Simulation summary

formula	space group	system	theory	remark	result
orthorhombic KTlS3	Cmc21	under +1.12% shear between [001] and [010]	PBEsol	without LO-TO splitting	highest phonon wavenumber at q = 0 (without LO–TO splitting) 442 cm-1
tetragonal Ag4CuSi	P4/mmm	-	HSE06	-	computed electronic band gap 0.0 eV
rhombohedral In3S2	R-3m	-	HSE06	-	average volume per atom 25 Å3/atom
orthorhombic Mg3Pt2Cu	Cmmm	-	PBEsol	-	electronic density of states near the Fermi level (within about 0.2 eV) 0.346 states/eV per atom